Computed values

[r2SCAN] amorphous InGaZnO4 of low density (5.53 g/cm³), In atom (bonded to 5 O; 3.81 Å from the defect) at an O vacancy holding one H (charge +1; as H on metal; the missing O was bonded to 3 Ga and 1 Zn; nearest metals Ga at 2.1 Å, Zn at 2.2 Å, Ga at 2.4 Å, Ga at 2.5 Å and Ga at 3.1 Å) (remark: such values missed their lab check, which had only other elements; a learned potential made the glass; the structure isn't a minimum in HSE06): C_Q(¹¹⁵In) = 115 MHz, quadrupolar asymmetry parameter ηQ = 0.80